Computed values

Calculations on intermetallic Ba3Ag4Sn2 (C2/m) with DFT-r2SCAN yield an elastic Debye temperature θ_D of 146.8 K.